Calculated properties

Compound & Case & Functional & Remark & ¹⁷O quadrupole coupling constant (C_Q) [MHz] \\
\hline
a-In–Ga–Zn–O with cation ratio In:Ga:Zn = 2:1:3 & O atom (bonded to 4 In at 2.12 to 2.26 Å), pristine structure from quench run 7 & r2SCAN with semicore states & such values missed their lab check; a learned potential made the glass & 2.00 \\